Computed values

[DFT-PBEsol] α-GeTe, (11-20) plane strained biaxially by +1.6%, remaining dimensions unchanged: average nearest-neighbor distance ⟨d_NN⟩ = 2.834 angstrom, d_min(Ge–first shell) = 2.834 angstrom, first-shell Ge bond distance (max.) = 3.213 angstrom
[DFT-PBEsol] Br2Cl3Cs2IPb2 in No. 25, (001) plane strained biaxially by +2%, remaining dimensions unchanged: average nearest-neighbor distance ⟨d_NN⟩ = 3.091 angstrom, d_min(Pb–first shell) = 2.801 angstrom, first-shell Pb bond distance (max.) = 3.123 angstrom
[DFT-PBEsol] BaCeNaO6Sb in No. 216, under uniaxial strain of -1.5% in the [111] direction, other dimensions fixed (remark: doubtful: the cells may differ in a second way, such as a distortion that only some of them made, so their differences needn't come from the stated change): average nearest-neighbor distance ⟨d_NN⟩ = 2.180 angstrom, d_min(Ce–first shell) = 2.184 angstrom, first-shell Ce bond distance (max.) = 2.194 angstrom
[DFT-PBE] CdN2Si in No. 160, using the ZnSiN2 cell parameters: average nearest-neighbor distance ⟨d_NN⟩ = 1.775 angstrom, average of the 4 shortest interatomic distances from the Cd site = 2.067 angstrom
[DFT-PBE] PdPtSi2 in No. 26, using the PdNiSi2 cell parameters: average nearest-neighbor distance ⟨d_NN⟩ = 2.394 angstrom, average of the 10 shortest interatomic distances from the Pt site = 2.597 angstrom
[PBE+D3(BJ)] Re2Se3Te in No. 156, using the W2Se3Te cell parameters: average nearest-neighbor distance ⟨d_NN⟩ = 2.552 angstrom, average of the 6 shortest interatomic distances from the Re site = 2.575 angstrom
[DFT-PBEsol] BaS2Sn in No. 166, using the PbSnS2 cell parameters: average nearest-neighbor distance ⟨d_NN⟩ = 2.873 angstrom, average of the 6 shortest interatomic distances from the Ba site = 2.994 angstrom
[DFT (LDA)] Al3As5Ga3P in No. 156, using the In3Al3PAs5 cell parameters: average nearest-neighbor distance ⟨d_NN⟩ = 2.503 angstrom, average of the 4 shortest interatomic distances from the Ga site = 2.520 angstrom
[DFT-PBE] Na2CO3 in C2/m, +1.5% biaxial strain in the (001) plane, other dimensions held: average nearest-neighbor distance ⟨d_NN⟩ = 1.702 angstrom, d_min(O–first shell) = 1.303 angstrom, first-shell O bond distance (max.) = 1.304 angstrom
[DFT-r2SCAN] CaBe2Ge2-type Pd2Sb2Sr, using the LaPd2Sb2 cell parameters: average nearest-neighbor distance ⟨d_NN⟩ = 2.806 angstrom, average of the 18 shortest interatomic distances from the Sr site = 3.578 angstrom
[DFT-PBEsol] BInNSb in No. 160, under uniaxial strain of +1.5% in the [11-20] direction, other dimensions fixed: average nearest-neighbor distance ⟨d_NN⟩ = 1.889 angstrom, d_min(N–first shell) = 1.514 angstrom, first-shell N bond distance (max.) = 1.514 angstrom
[DFT-PBEsol] Co6Ga2Mn3Sn in No. 164, using the Mn3Co6Ga2Ge cell parameters: average nearest-neighbor distance ⟨d_NN⟩ = 2.388 angstrom, average of the 8 shortest interatomic distances from the Sn site = 2.483 angstrom